DFT results

## rock-salt SnSe, -1.2% uniaxial strain along [110]
LDA results
total energy per atom referenced to zero strain: 0.812 meV per atom
uniaxial normal stress (compression negative): -0.764 GPa

## CsRbSn2O3 [R-3m], -2.4% biaxial strain in the (10-10) plane, other dimensions held
r2SCAN+D3(BJ) results
total energy per atom referenced to zero strain: 6.320 meV per atom
mean biaxial stress (tension positive): -1.833 GPa

## CdY2Ag [P4/mmm], +2.4% biaxial strain in the (001) plane
HISS results
remark: doubtful
total energy per atom referenced to zero strain: 11.51 meV per atom

## CsKAgSb [P21/m], -3.6% biaxial strain in the (001) plane
r2SCAN results
total energy per atom referenced to zero strain: 5.157 meV per atom
mean biaxial stress (tension positive): -0.578 GPa

## Ba2Nb2O7 [C2/m], +3% uniaxial strain along [010]
r2SCAN+D3(BJ) results
total energy per atom referenced to zero strain: 0.866 meV per atom
uniaxial normal stress (compression negative): 0.486 GPa

## D019 WCo3, -1% uniaxial strain along [0001]
HSE06 results
remark: doubtful
total energy per atom referenced to zero strain: 1.787 meV per atom
uniaxial normal stress (compression negative): -4.793 GPa

## Sn2Si3C3 [Pm], +1% biaxial strain in the (100) plane
PET-MAD-S 1.6 (machine-learned potential) results
total energy per atom referenced to zero strain: 1.416 meV per atom
mean biaxial stress (tension positive): 1.487 GPa

## Ti2InC MAX phase, +3.6% biaxial strain in the (10-10) plane
PET-OMat-S (machine-learned potential) results
total energy per atom referenced to zero strain: 30.11 meV per atom
mean biaxial stress (tension positive): 8.345 GPa

## MgCd2Hg2Te5 [R3m], -1% biaxial strain in the (0001) plane
PBEsol results
total energy per atom referenced to zero strain: 1.556 meV per atom
mean biaxial stress (tension positive): -0.735 GPa

## CsTiO6Cl [P312], +1.2% biaxial strain in the (0001) plane
PBEsol results
total energy per atom referenced to zero strain: 3.256 meV per atom
mean biaxial stress (tension positive): 2.812 GPa

## Bi2Se2IBr [Pm], +2.4% uniaxial strain along [001], other dimensions held
r2SCAN+D4 results
total energy per atom referenced to zero strain: 2.320 meV per atom
uniaxial normal stress (compression negative): 0.950 GPa

## thortveitite-type Sc2Ge2O7, -1.5% biaxial strain in the (100) plane
MACE-MPA-0 (machine-learned potential) results
total energy per atom referenced to zero strain: 3.554 meV per atom
mean biaxial stress (tension positive): -2.964 GPa

## InAl2P3 [I-4m2], +1% biaxial strain in the (001) plane
r2SCAN results
total energy per atom referenced to zero strain: 1.649 meV per atom
mean biaxial stress (tension positive): 1.197 GPa

## MgCdSTe [Pmm2], -4.5% biaxial strain in the (001) plane
PET-MAD-S 1.6+D3(BJ) (machine-learned potential) results
total energy per atom referenced to zero strain: 17.84 meV per atom
mean biaxial stress (tension positive): -2.343 GPa

## Pb2SnSTe2 [P3m1], +0.8% biaxial strain in the (0001) plane
PBEsol results
total energy per atom referenced to zero strain: 0.820 meV per atom
mean biaxial stress (tension positive): 0.546 GPa

## CsZn4P3 [P4/mmm], +2.4% uniaxial strain along [001], other dimensions held
PBEsol results
total energy per atom referenced to zero strain: 1.806 meV per atom
uniaxial normal stress (compression negative): 1.382 GPa